Simulation summary

1. AuZr4GeC2 [P-6m2]: r2SCAN elastic shear modulus 68.4 GPa, elastic modulus 179 GPa, Poisson's ratio 0.31, ρ_calc 8.14 g/cm3, B 153 GPa, universal elastic anisotropy index 0.10
2. SmCd2 [P6/mmm]: r2SCAN elastic shear modulus 30.3 GPa, elastic modulus 77.3 GPa, Poisson's ratio 0.27, ρ_calc 8.28 g/cm3, B 52.9 GPa, universal elastic anisotropy index 0.87
3. HfSbSe4 [C2/m]: r2SCAN+rVV10 elastic shear modulus 19.4 GPa, elastic modulus 48.3 GPa, Poisson's ratio 0.25, ρ_calc 6.48 g/cm3, B 25.0 GPa, universal elastic anisotropy index 3.7
4. ordered ScSe0.25S0.75 [Cmmm]: r2SCAN elastic shear modulus 55.0 GPa, elastic modulus 140 GPa, Poisson's ratio 0.27, ρ_calc 4.01 g/cm3, B 100 GPa, universal elastic anisotropy index 1.3
5. C5H4CuO4 [P41212]: r2SCAN+rVV10 elastic shear modulus 13.3 GPa, elastic modulus 32.4 GPa, Poisson's ratio 0.22, ρ_calc 2.46 g/cm3, B 18.9 GPa, universal elastic anisotropy index 1.3
6. CrPd5S [P4/mmm]: r2SCAN elastic shear modulus 47.0 GPa, elastic modulus 128 GPa, Poisson's ratio 0.36, ρ_calc 9.63 g/cm3, B 157 GPa, universal elastic anisotropy index 0.46
7. Co4Zr4Y5 [I4/m]: r2SCAN elastic shear modulus 36.4 GPa, elastic modulus 93.3 GPa, Poisson's ratio 0.28, ρ_calc 5.96 g/cm3, B 71.5 GPa, universal elastic anisotropy index 0.15
8. Sr6GeO8 [Fm-3m]: r2SCAN elastic shear modulus 58.5 GPa, elastic modulus 146 GPa, Poisson's ratio 0.25, ρ_calc 4.80 g/cm3, B 97.4 GPa, universal elastic anisotropy index 0.04